Calculated properties

Calculations on XeF4 (10-2) covered by As2S3 (010) with r2SCAN+rVV10 yield a work of separation of 0.15 J/m2, a shortest interatomic distance across the interface of 2.94 Å and an interface dipole of -0.17 eV.
Calculations on Sc4C3 (100) covered by BaSnF6 (10-10) with r2SCAN+rVV10 yield a work of separation of 2.93 J/m2, a shortest interatomic distance across the interface of 1.98 Å and an interface dipole of 1.14 eV.
With r2SCAN+rVV10, we obtain for P4/mmm CoPt(001) on Pnna GeAsSe(001) (remark: this method failed a lab check: work of separation) a work of separation of 2.14 J/m2.
With r2SCAN+rVV10, we obtain for Fm-3m Al(111) on Pbcm TlF(100) a shortest interatomic distance across the interface of 3.22 Å and an interface dipole of 0.45 eV.
With r2SCAN+rVV10, we obtain for CdGeAs2 (110) covered by SrAgP (10-12) a work of separation of 1.27 J/m2, a shortest interatomic distance across the interface of 2.38 Å and an interface dipole of -1.64 eV.
With r2SCAN with HSE06 band edges, we obtain for a Sb/InAlAs2 (110) Schottky contact (remark: this method failed a lab check: a barrier's change between two contacts on one III–V crystal; this method failed a lab check: a barrier's change between two nitrides or other such compounds on Si or Ge) a Schottky barrier Φn of 0.67 eV and a Schottky barrier Φp of 0.69 eV.
Calculations on Pt-doped TiC(111)/4H-SiC(000-1) interface (Pt on Ti site) (3.05×10¹⁴ per cm²) with r2SCAN meta-GGA (remark: a lone dopant may differ; an idealized interface; this method failed its lab check on Si and Ge) yield a segregation energy E_seg from the TiC interior of -0.65 eV and a change in n-type Schottky barrier height (doped − undoped) of 0.96 eV.
Calculations on a ScPt3/Si (001) Schottky contact with r2SCAN with HSE06 band edges (remark: this method failed its lab check) yield a Schottky barrier Φn of 0.58 eV and a Schottky barrier Φp of 0.54 eV.
Calculations on V(110) on LaInO3(100) (orthorhombic perovskite structure) with r2SCAN+rVV10 with HSE06 band edges yield a Schottky barrier Φn of 0.59 eV.
With r2SCAN+rVV10, we obtain for OsSi (100) covered by Tl (10-11) (remark: this method failed a lab check: work of separation) a work of separation of 1.92 J/m2.
Calculations on a SnSe2/Sb2Te2Se van der Waals heterostructure with r2SCAN+rVV10 (remark: unreliable, as it has next to no gap) yield a binding energy per unit area of 14.20 meV/Å^2, an interlayer distance of 3.541 Å and an interface dipole of 0.167 eV.
Calculations on a HfNi2Ga/AlN (000-1) Schottky contact with r2SCAN meta-GGA yield an interfacial energy of 1.68 J/m2.